At the r2SCAN level, Ti substituting for Co at the B20 CoSi(001)/O-terminated α-quartz SiO₂(0001) coincidence interface (solute at an Co site, 1.3 Å from the interface plane, 1.54 nm² of interface per solute atom, matching 8:7 surface unit cells, rotated 0°, SiO₂ at 2.9% and 1.8% strain) (remark: not checked against measurements; an idealized interface, with no sites tried inside the SiO2; the partner has distorted; r2SCAN probably overstates its magnetism; the host has moments that may be an artifact; the interface was relaxed in a higher electronic state) shows a ΔE_seg from a substitutional site in bulk CoSi (negative = attractive) of -2.59 eV. At the r2SCAN level, Cl substituting for Si at the coincidence interface of B20 CoSi(001) with TiN(001) (on the most loosely packed Si site, 0.77 nm²/solute, 4:9 matched surface cells, rotated 0°, TiN strained by -2.4%/-2.4%) (remark: not checked against measurements; an idealized interface, with no sites tried inside the TiN; r2SCAN probably overstates its magnetism; the host has moments that may be an artifact; the interface was relaxed in a higher electronic state) shows a ΔE_seg from a substitutional site in bulk CoSi (negative = attractive) of -2.98 eV. At the PBEsol level, interfacial C replacing Si in the CSL-matched interface of bcc Ta(110) with B20 CoSi(001) (areal solute density 1/1.15 nm⁻², commensurate 6:15 surface cells, θ = 1°, ε(Ta) = 2.7%, -3.2%) (remark: not checked against measurements; an idealized interface, with no sites tried inside the Ta; a lower structure may exist; a lower, rearranged form isn't counted; the interface was relaxed in a higher electronic state) shows a segregation energy at the most stable site, relative to a substitutional site in bulk CoSi (negative = favorable segregation) of -2.77 eV. According to r2SCAN, substitutional P (for Si) at the B20-CoSi/WC-TaN (001)/(0001) coincidence interface, TaN Ta-terminated (substitutional at the Si site under greatest compression, 1.54 nm² per solute, 8:21 supercell matching, rotation 0°, in-plane strain in TaN of -0.5% and -1.5%) (remark: not checked against measurements; an idealized interface, with no sites tried inside the TaN; r2SCAN probably overstates its magnetism; the host has moments that may be an artifact; the interface was relaxed in a higher electronic state) has a ΔE_seg from a substitutional site in bulk CoSi (negative = attractive) of -0.24 eV.